Computed values

Crystal & System & Theory & Result \\
\hline
the third transition state in the aqueous cleavage of the Zr-O bond of Zr(OH)3-OZr(OH)3 (a cluster model of ZrO2) by HF2⁻ & 6 further explicit waters, etchant at 1 mol/L, a path on which the metal first binds the new group; at this point: Zr-O forms and Zr-O breaks & B3LYP-D4/C-PCM & d(Zr–O) for the bond to the leaving group 3.041 angstrom; imaginary-mode frequency ν$_{i}$ (magnitude) 76 cm^-1; Zr-O distance (forming bond) 2.307 angstrom; entering group–reaction centre–leaving group angle 54 deg \\
protolytic elimination of HCl from Zr(OH)$_{2}$Cl$_{2}$ + H$_{2}$O to form Zr(OH)$_{3}$Cl in the gas phase & - & ωB97X-D3(BJ) & Zr-O distance (new bond, first product) 1.91 angstrom; Mayer bond order (MBO) of the newly formed Zr–O bond in the first product 0.94; Hirshfeld partial charge on the Zr atom of the first product 0.83 e; length of the newly formed H–Cl bond in the second product 1.28 angstrom; H–Cl Mayer bond order in the second product (new bond) 0.99 \\